α-quartz SiO2 (P3221), N on O's site next to interstitial Cu, charge +2, C1 symmetry; PBEsol at r²SCAN's lattice; mean distance from N to 2 Si neighbours (for the defect's N): 1.750 Å